First-principles data

Q: What does revPBE give for delafossite CuGaO2 (remark: the highest polar mode's)?
A: The TO phonon at Γ is 567 cm⁻¹.